1. (100) monoclinic CoPSe surface (P21/c), 5.5 Å film: DFT-r2SCAN mean distance to the nearest neighbour 2.219 Å, distance between the film's outermost nuclei 3.797 Å, shortest distance between two atoms 2.165 Å
2. hexagonal Zr6RhBi2 (P-62m), Ag-for-Bi substitution, 1 in 6: DFT-r2SCAN density of states within about 0.4 eV of the Fermi level 0.871 states/eV per atom
3. (100) tetragonal Ag2ZnIn surface (I4/mmm), 8.3 Å film: GAM calculated band gap 0.0 eV
4. trigonal ordered Hg0.375Zn0.625S0.875Se0.125 (P3m1), neutral Hg vacancy (site 3 of 3), 48-atom cell: DFT-PBEsol (remark: doubtful: the moment doesn't fit the electron count, so bands are partly filled on this k-mesh) net spin moment of the cell 0.550 μB, largest spin moment on one atom 0.084 μB
5. As2O3 (C2), sheet, 3 layers: DFT (LDA) mean electron effective mass 1.62 m_e
6. monoclinic ordered Hf0.5Ti0.5Se1.5Te0.5 (P21/m), vanadium-for-Ti substitution, 1 in 4: HSE06+D3(BJ) net spin moment of the cell 1.932 μB, largest spin moment on one atom 1.913 μB
7. LaPd3In2 (P63/mmc), Cd substituting for In, 6.25% Cd: BEEF-vdW density of states within about 0.4 eV of the Fermi level 0.530 states/eV per atom
8. (101) tetragonal CsRu2As2 surface (I4/mmm), 15.5 Å film: DFT-HSE06 density of states within about 0.2 eV of the Fermi level 0.425 states/eV per atom
9. Ba2CaB2S6 (C2/m), Se substituting for S (site 1 of 2), 1 in 18: DFT-HSE06 calculated widest gap near the Fermi level 3.128 eV, calculated gap between filled and empty levels 3.128 eV
10. La3RhIn3Sn2 (P-62m): DFT-PBEsol lowest optical phonon at the zone centre (negative if imaginary) 82.76 cm⁻¹
11. triclinic K6CuSi2O8 (P-1), F-for-O substitution (site 4 of 4), 1 in 16: vdW-DF-C09 (remark: doubtful: it includes the strain energy of another functional's geometry) substitution energy -0.6 eV
12. rhombohedral Ti2NbMo3N6 (R3), C-for-N substitution (site 1 of 2), 1 in 24: r2SCAN+SOC density of states within about 0.4 eV of the Fermi level 0.334 states/eV per atom
13. rhombohedral La8AsSe4S3 (R-3m), Sr-for-La substitution (next to 3 S and 3 Se), 1 in 16: DFT-r2SCAN substitution energy 0.1 eV
14. rhombohedral PtSSe (R-3m), free-standing 2D crystal, 1 layer: HSE06+D3 calculated band gap 2.3 eV
15. Mg5STe4 (I-4m2), (100) surface, 9.0 Å film: DFT-HSE06 (remark: doubtful: the cells may differ in a second way, such as a distortion that only some of them made, so their differences needn't come from the stated change) surface energy 0.4 J/m2
16. tetragonal Ta2WC3 (I4/mmm): DFT (LDA) density of states within about 0.2 eV of the Fermi level 0.380 states/eV per atom